Simulation summary

## orthorhombic Sn$_3$Rh$_2$IrMn$_3$Ti$_3$ [Imm2]
optB88-vdW results
remark: doubtful: it includes the strain energy of another functional's geometry
mixing energy relative to TiMnRhSn and TiMnIrSn in the F$\bar{4}$3m structure: -0.654 meV per atom